Computed values

## GaN, phosphorus–fluorine complex (P_N–F_i), M_tot = 0 μ_B at q = +3, M_tot = 1 μ_B at q = +2, metastable state at q = +2
r²SCAN + one-dimensional multiphonon theory with HSE06 coupling results
remark: it has rearranged away from the named sites; one charge is never the lowest (negative U); the repulsion is overstated; such values missed their lab check badly, and real capture can be far faster
hole trapping cross-section at 300 K, direct multiphonon mechanism, trap charge +2 before capture: 4e-22 cm²